PBEsol run on Cs2NaP [P6_3/mmc, No. 194], constrained to the Rb2NaP lattice finished: shear modulus (Hill average) = 11.45 GPa, Young's modulus (Hill average) = 29.63 GPa, elastic constant C11 = 37.44 GPa, elastic constant C12 = 19.08 GPa, elastic constant C13 = 16.41 GPa
DD-RSH-CAM run on CO2 [P4_2/mnm, No. 136], pressure: 4 GPa finished: calculated band gap = 11.9 eV
optB88-vdW run on CsB3S5 [P1], -3% uniaxial strain along [100] finished: electron effective mass = 1.14 electron masses
BEEF-vdW run on Br2HK [R-3m, No. 166] finished: volume = 38 Å³ per atom
PBEsol run on CeLi3Sb2 [P-3m1, No. 164] finished: lattice constant a = 4.541 Å, lattice constant c = 7.231 Å, density = 5.201 g/cm³, mean distance to the nearest neighbour = 2.816 Å, shortest distance from Li to its first shell of neighbours = 2.716 Å, longest distance from Li to its first shell of neighbours = 3.173 Å
SCAN run on MgYAu2 [Amm2] finished: density of states within about 0.2 eV of the Fermi level = 0.498 states/eV per atom, mean Fermi velocity = 5.093 10⁵ m/s
HSE06 run on C2FeO6Pb [R-3m, No. 166] (remark: doubtful: it includes the strain energy of another functional's geometry) finished: formation energy = -1.5 eV per atom
PBEsol run on Cu3GaTi2 [Cmmm, No. 65] finished: bulk modulus = 136 GPa